[DFT-r2SCAN] (100) CoNi2Zn surface (I4/mmm), t_film = 3.5 Å: average DOS within approximately ±0.2 eV of the Fermi level = 1.058 states/eV per atom, spin polarisation of the electronic states near the Fermi level = -67.53 %, maximum site-projected spin moment = 2.023 Bohr magnetons